compound & system & method & remark & excess energy per surface area (mean of both faces, relative to the equally strained crystal) [J/m²] & energy relative to the bulk monoclinic (P21/c) phase without strain [meV per cation] & vacuum level at the polarization's positive face minus that at its negative face [eV] \\
\hline
a free-standing (011) film of 5 cation layers cut from polar orthorhombic (Pmn21) HfO2 & indexed on a 3.4 × 5.1 × 3.8 Å cell, at -1.5% biaxial strain, bare, faces named by its polarization as cut & PBEsol on r2SCAN+rVV10 geometries & not checked against measurements; the film left that phase as it relaxed, and what it became depends on the search & 0.839 & 353.0 & 0.00 \\